Q: What does r2SCAN+rVV10 give for LiMoO3(OH)·H2O in P21?
A: The calculated density is 3.34 g cm⁻³, the energy above the lowest-energy combination of other phases is 31 meV per atom and the atomisation energy per atom is 4.57 eV per atom.

Q: What does r²SCAN give for Ba5Cu42P10 in Pmm2?
A: The calculated density is 7.19 g cm⁻³, the energy above the lowest-energy combination of other phases is 32 meV per atom, the atomisation energy per atom is 3.91 eV per atom and the density of states at the Fermi energy is 0.28 per eV per atom.

Q: What does r²SCAN give for InSn in R-3m?
A: The calculated density is 7.21 g cm⁻³, the energy above the lowest-energy combination of other phases is 121 meV per atom, the atomisation energy per atom is 2.71 eV per atom and the density of states at the Fermi energy is 0.49 per eV per atom.

Task: estimate the r²SCAN result for PdO2 in P42/mnm.
Answer: calculated density 7.16 g cm⁻³, energy above the lowest-energy combination of other phases 46 meV per atom and density of states at the Fermi energy 0.67 per eV per atom
In experiments on it, the density is 7.44 g/cm³ (rutile, powder, pycnometric).